First-principles data

We ran r2SCAN on TaVIr2 (No. 123) (superlattice with 2/2 periodicity) and found that its electronic density of states near the Fermi level (within about 0.4 eV) is 0.899 states/eV per atom.
We ran vdW-DF-cx on ZrTiNi2Pd2 (No. 35) (superlattice with 2/2 periodicity) and found that its electronic density of states near the Fermi level (within about 0.4 eV) is 0.753 states/eV per atom.